| formula | space group | case | measured | method | remark | result |
|---|---|---|---|---|---|---|
| YCu3P2(001) surface | C2/m, no. 12 | 19.0-Å-thick slab | - | DFT (PBEsol) | - | surface energy 1.1 J/m² |
| Cu2ZnSnS4 | I-42m | Nb substituting for Sn, 1 in 4 | - | HSE06 hybrid DFT | - | computed widest gap near the Fermi level 0.834 eV; computed gap between filled and empty levels 0.834 eV; net spin moment of the cell 1 μB; largest spin moment on one atom 0.667 μB |
| strontium orthovanadate | R-3m, no. 166 | Al_V defect, 25% Al doping | - | vdW-DF-cx | doubtful: the cell's symmetry or starting geometry may have kept it from a lower structure | largest spin moment on one atom 0.453 μB |
| RhPCl2 | P3m1, no. 156 | - | - | r2SCAN+rVV10 | - | computed band gap 2.0 eV |
| Pb5Sn3S4Se4 | Pmm2, no. 25 | Ga_Sn defect (site 3 of 3), sublattice concentration 1/6 | - | DFT (PBEsol) | - | substitution energy 0.5 eV |
| Co3Si | P6_3/mmc, no. 194 | Nb_Co defect, sublattice concentration 1/18 | - | TM | doubtful: it includes the strain energy of another functional's geometry | substitution energy 0.3 eV |
| PtPd2Al | Fmmm, no. 69 | Pt_Al^{0} defect, periodic cell with 32 atoms | - | r2SCAN meta-GGA | - | mean outward shift of the defect site's first shell of neighbours 0.041 Å; largest shift of a host atom 0.115 Å |
| MnCu2Ga | P4/mmm, no. 123 | In_Ga defect, sublattice concentration 1/8 | - | DFT (PBEsol) | - | substitution energy 0.9 eV |
| Ir4Pb3Ge | Pmm2 | - | - | r2SCAN meta-GGA | - | volume 20 Å³ per atom |
| MoPd5 | Cmmm | - | - | PET-MAD-S 1.6 (machine-learned potential) | - | bulk modulus 175 GPa |
| SrZrP2O8 | P-1, no. 2 | Se_O defect (site 7 of 8), sublattice concentration 1/32 | - | DFT (PBEsol) | doubtful: the cell isn't fully relaxed | substitution energy 4.5 eV |
| Ta8ScV15 | R-3m | - | - | HSEsol | - | density of states within about 0.4 eV of the Fermi level 0.988 states/eV per atom |
| GaAlB2As4 | Amm2 | In substituting for Al, 1 in 4 | - | HSE06 hybrid DFT | doubtful: it includes the strain energy of another functional's geometry | substitution energy 1.2 eV |
| cadmium diarsenide | I4_122, no. 98 | W_Cd defect, sublattice concentration 1/8 | - | MACE-MPA-0 (machine-learned potential) | - | substitution energy 2.7 eV |
| ordered Ta0.2Nb0.8C | R-3m, no. 166 | Ta_Nb^{0} defect (site 1 of 2), periodic cell with 40 atoms | - | r2SCAN meta-GGA | - | mean outward shift of the defect site's first shell of neighbours -0.015 Å; largest shift of a host atom 0.016 Å |
| Ca2MnN3(001) surface | P-1, no. 2 | 11.5-Å-thick slab | - | r2SCAN meta-GGA | - | electron affinity 3.0 eV |
| Sr2Ca4La | P3m1, no. 156 | - | - | DFT (PBEsol) | - | density of states within about 0.2 eV of the Fermi level 1.447 states/eV per atom; shear modulus (Hill average) 7.08 GPa; Young's modulus (Hill average) 18.64 GPa; elastic constant C11 27.11 GPa; elastic constant C12 15.33 GPa; elastic constant C13 8.37 GPa |
| YFBr2 | Immm, no. 71 | isolated sheet, 4-layer stack | - | r2SCAN+D3(BJ) | - | electron affinity 3.7 eV |
| RuPdAs(110) surface | F-43m, no. 216 | 12.1-Å-thick slab | - | HSE06 hybrid DFT | - | work function 4.8 eV |
| SrCa2N2 | P-3m1 | - | - | r2SCAN+rVV10 | - | energy of formation -0.9 eV per atom |
| cadmium oxide | Pm-3n, no. 223 | - | CdO (NaCl structure, Fm-3m): formation enthalpy = -61 kcal/mol | DFT-LDA | doubtful: it includes the strain energy of another functional's geometry | energy of formation -1.1 eV per atom |
| Hf2ZnIn(110) surface | P4/mmm, no. 123 | 6.4-Å-thick slab | - | r2SCAN meta-GGA | - | density of states within about 0.2 eV of the Fermi level 0.932 states/eV per atom |
| Ni5Al | Cmmm | Zn substituting for Al, 1 in 6 | - | r2SCAN meta-GGA | - | density of states within about 0.4 eV of the Fermi level 0.877 states/eV per atom; spin polarisation near the Fermi level -54.05 %; net spin moment of the cell 13.3 μB; largest spin moment on one atom 0.539 μB |
| BaSrCa2Zn2N4 | Amm2, no. 38 | - | - | mTASK | doubtful | mean electron mass 0.69 electron masses |